Simulation summary

## amorphous SiO2 with an amorphous Hf0.5Zr0.5O2 overlayer, O atom (bonded to 1 Si at 1.65 Å and 2 Hf at 2.07 to 2.27 Å; 0.1 Å into the amorphous SiO2 from the interface) in a stack
HSE06 ΔSCF results
remark: atoms' shifts narrowly missed their lab check; one small model of the interface; includes this model's interface dipole
O 1s core-level shift with respect to the mean binding energy in the a-Hf0.5Zr0.5O2 interior: 1.03 eV

## amorphous InGaZnO4 with a low mass density of 5.53 g cm⁻³, O atom (neighbours Ga at 1.92 Å (which has 4 O), Zn at 1.97 Å (4 O), Zn at 2.01 Å (4 O), In at 2.26 Å (6 O); 2.45 Å from the defect) at an O vacancy holding one H (charge -1; as H on metal; the missing O was bonded to 1 In and 2 Zn; nearest metals Zn at 1.2 Å, In at 1.9 Å, Zn at 2.1 Å, Ga at 3.1 Å and Zn at 3.7 Å)
LAK ΔSCF on r2SCAN geometries results
remark: not checked against measurements; a learned potential made the glass; metals trap two of the electrons, and in HSE06 such forms are almost never as stable as charge +1; includes a lasting rearrangement of the glass; without the cell's charged background, about 0.2 eV higher per unit of positive charge
O 1s core-level binding energy shift relative to the O average in the defect-free film: -0.34 eV

## amorphous SiO2 surface with OH at an areal density of 4.1 nm⁻², O atom (in C7H9O2Si; bonded to C and Si) of the adsorbed product of the step O-SiPh(OMe)2* + H2O → O-SiPh(OH)(OMe)* + MeOH (earlier: SiPh(OMe)3 binds at O-H and loses OMe as MeOH), surface concentration Γ = 0.69 nm⁻²
r2SCAN ΔSCF on r2SCAN+rVV10 geometries results
remark: not checked against measurements; one small patch, and a learned potential made the glass; the surface is metastable, as it has a lower form; the product may have lower forms
core-level O 1s binding-energy shift (relative to O bonded to C and Si in gaseous SiPh(OMe)3): 0.41 eV
initial-state part of the O 1s shift (relative to O bonded to C and Si in gaseous SiPh(OMe)3): 0.93 eV
final-state (screening) part of the O 1s shift (relative to O bonded to C and Si in gaseous SiPh(OMe)3): -0.52 eV

## SiO2 on Si(001) (model 3), O atom (bonded to 2 Si at 1.61 to 1.62 Å with an angle of 136°; 5.3 Å into the amorphous SiO2 from the interface) in a stack
HSE06 ΔSCF results
remark: atoms' shifts narrowly missed their lab check; one small model of the interface
O 1s core-level shift with respect to the mean binding energy in the a-SiO2 interior: -0.04 eV